cubic BP(110) on top of cubic NaCl(110) by r²SCAN+rVV10 with HSE06 band edges => valence band lineup (BP measured from NaCl) 3.78 eV, conduction band lineup (BP measured from NaCl) -0.959 eV
cubic MgAu(110)/orthorhombic TiSi(001) interface, fit 2 by r²SCAN+rVV10 => W_sep 1.95 J/m^2, minimum atom–atom distance between film and substrate 2.46 Å, work function of MgAu minus that of TiSi 0.146 eV
RuSc deposited on a-Al2O3 by r²SCAN (remark: a learned potential made the glass) => vacuum work function of the electrode cleaved from the insulator 2.95 eV, W_sep (unrelaxed) 3.28 J/m^2
orthorhombic Nb3B4(001)/cubic YNiBi(100) interface by r²SCAN+rVV10 => minimum atom–atom distance between film and substrate 2.14 Å, interfacial dipole shift 0.531 eV
orthorhombic LaGaO3(001)/orthorhombic NdRhO3(100) interface by r²SCAN+rVV10 => W_sep 3.38 J/m^2, minimum atom–atom distance between film and substrate 1.98 Å, interfacial dipole shift 0.377 eV
Pnnm InS(100) on P21/m HfSe3(101) by r²SCAN+rVV10 with HSE06 band edges => valence band lineup (InS measured from HfSe3) -0.702 eV, conduction band lineup (InS measured from HfSe3) 0.359 eV
R-3m LiRhO2(0001) on I41/amd TaBO4(100) by r²SCAN+rVV10 => W_sep 0.996 J/m^2, minimum atom–atom distance between film and substrate 2.05 Å, interfacial dipole shift -1.33 eV
B2 ThTe(111)/cubic HfO2(111) interface by r²SCAN+rVV10 (remark: this method failed a lab check: work of separation) => W_sep 1.03 J/m^2
LaMnSi2(1 5 0) (Cmcm, no. 63) by r²SCAN => surface energy γ 1.01 J/m^2
rhombohedral Bi3Se4(0001)/cubic CaF2(111) interface, fit 2 by r²SCAN+rVV10 (remark: this method failed a lab check: work of separation) => W_sep 0.202 J/m^2
2D heterostructure Mo0.5W0.5S2/WS2 by r²SCAN+rVV10 => interlayer adhesion energy 17.9 meV/Å², van der Waals gap 3.41 Å, dipole-induced potential step at the interface -0.00825 eV
Cmcm Nb2B3(010) on R-3 BaSnF6(11-20) by r²SCAN+rVV10 => minimum atom–atom distance between film and substrate 1.99 Å, interfacial dipole shift -0.121 eV
orthorhombic MgSiN2(100) on top of rhombohedral RbErS2(10-11) by r²SCAN+rVV10 with HSE06 band edges (remark: 4f levels left out) => valence band lineup (MgSiN2 measured from RbErS2) 0.0639 eV, conduction band lineup (MgSiN2 measured from RbErS2) 2.49 eV
P63/mmc MoS2(0001) on P-4m2 InGaAs2(112) [zincblende (110)] by r²SCAN+rVV10 => W_sep 0.253 J/m^2, minimum atom–atom distance between film and substrate 3.27 Å, interfacial dipole shift 0.129 eV
tetragonal MgSiAs2(100)/cubic Si(110) interface, fit 2 by r²SCAN+rVV10 => W_sep 1.64 J/m^2, minimum atom–atom distance between film and substrate 2.32 Å, interfacial dipole shift -0.411 eV
Pnnm Pd2B(010) on I41/amd HfSiO4(110) by r²SCAN+rVV10 (remark: this method failed a lab check: work of separation) => W_sep 1.05 J/m^2
tetragonal Cu2HgSiTe4(103) covered by hexagonal MgB2(0001) by r²SCAN+rVV10 with HSE06 band edges (remark: this method failed a lab check: a barrier's change between two metals on one substrate) => barrier height ΦBn 0.114 eV, barrier height ΦBp 0.579 eV
W7Mo (Im-3m) by r²SCAN => rigidity modulus 154 GPa, modulus of elasticity 397 GPa
In0.5625Ga0.4375As/In0.5625Al0.4375As0.625P0.375 on AlP0.3125Sb0.6875(001) by HSE06 + spin-orbit coupling => conduction band lineup (In0.5625Al0.4375As0.625P0.375 measured from In0.5625Ga0.4375As) 0.624 eV, valence band lineup (In0.5625Ga0.4375As measured from In0.5625Al0.4375As0.625P0.375) 0.324 eV, calculated bandgap of In0.5625Ga0.4375As 0.508 eV, calculated bandgap of In0.5625Al0.4375As0.625P0.375 1.46 eV
CsCl-type HoRh(111)/cubic AlAs(100) interface, fit 3 by r²SCAN+rVV10 => minimum atom–atom distance between film and substrate 2.40 Å, interfacial dipole shift -0.663 eV
orthorhombic BiNbO4(010)/rhombohedral Al6Ge5(10-11) interface by r²SCAN+rVV10 => W_sep 2.11 J/m^2, minimum atom–atom distance between film and substrate 1.76 Å, interfacial dipole shift -1.60 eV
cubic PtP2(100) covered by cubic BaMoO3(100) by r²SCAN+rVV10 with HSE06 band edges (remark: this method failed a lab check: a barrier's change between two metals on one substrate) => barrier height ΦBn 0.828 eV, barrier height ΦBp 0.929 eV
cation-ordered rock-salt Li3NbO4(100)/tetragonal BaCu2O2(001) interface by r²SCAN+rVV10 => W_sep 1.02 J/m^2, minimum atom–atom distance between film and substrate 1.91 Å, interfacial dipole shift 0.869 eV
rhombohedral YI3(0001)/hexagonal MoTe2(0001) interface by r²SCAN+rVV10 => W_sep 0.218 J/m^2, minimum atom–atom distance between film and substrate 3.92 Å, interfacial dipole shift -0.0604 eV